DFT results

Q: What does RPBE//rev-vdW-DF2 give for the molybdenum film growth reaction Mo(CO)6(g) + 6 N2O(g) → Mo(s) + 6 CO2(g) + 6 N2(g) (remark: this method missed its lab check, putting depositions too far uphill)?
A: The electronic reaction energy is -16.18 eV, the reaction free energy with each gas at 1 bar (200 °C) is -19.43 eV, the reaction free energy with each gas at 1 bar (300 °C) is -20.06 eV and the reaction free energy with each gas at 1 bar (400 °C) is -20.70 eV.